Calculated properties

Formula	Space group	Method	Result
F6In2Si	P-3m1, #164	r2SCAN	5s orbital population per In atom (occupied states) 1.8; DOS-weighted average of E − E_VBM over occupied In 5s states -0.82 eV; 5p orbital population per In atom (occupied states) 0.4; DOS-weighted average of E − E_VBM over occupied In 5p states -3.88 eV; 3p orbital population per Si atom (occupied states) 0.7; DOS-weighted average of E − E_VBM over occupied Si 3p states -6.22 eV
Cl6CoZn2	C2/c, #15	r²SCAN+U+rVV10	size of the Co NMR quadrupolar coupling C_Q 36.2 MHz; frequency of the uppermost Co NQR line 7.69 MHz
I6MnSbTl	P312, #149	r²SCAN+U+rVV10	m_h* (ab plane) 2.3 m_e; m*_h,∥c 3.3 m_e
CdCeCu	P-62m, #189	r2SCAN	on-site magnetic moment m_Ce 1.04 Bohr magnetons